At the r²SCAN level, ScPd₅P in No. 123 shows an E_form of -0.80 eV atom⁻¹. According to r²SCAN, the (110) surface plane of HfPt₈ in No. 139 has an E_surf of 1.89 J/m². According to r²SCAN, SrPd₅Se in No. 123 has a calculated electronic band gap of 0.00 eV. According to r²SCAN, the (103) surface plane of CsCu₄S₃ in No. 123 (remark: perhaps lowered by a distortion) has an E_surf of 0.29 J/m². According to r2SCAN+rVV10, the (210) surface of LiNdBi in Pnma has an E_surf of 0.88 J/m². According to r²SCAN, the (101̄0) surface plane of Zr₆RhTe₂ in No. 189 has an E_surf of 1.28 J/m². According to B3LYP, YAl₂₆P₂₇ in No. 216 has a net magnetization of 0.00 μ_B/atom. At the HSE06 with spin-orbit coupling where it matters, at 300 K level, CdAl₄As₄S in No. 31 (carriers: holes) shows a HSE06 density-of-states hole mass m_dh of 0.65 mₑ. At the r²SCAN level, PtCu in P4/mmm shows a B_0 of 215 GPa. At the r2SCAN+rVV10, without spin-orbit coupling, at 300 K level, CdAlSbS in No. 9 shows an electron effective mass for density of states calculations of 0.14 mₑ and a DOS effective mass m_d* for holes of 0.99 mₑ. At the r2SCAN+rVV10 level, the (101) surface plane of Ba₂Ag₅Sn₃ in No. 72 shows an E_surf of 0.77 J/m². At the r2SCAN+rVV10 level, NaLi2Bi in Fm-3m shows a B_0 of 28 GPa.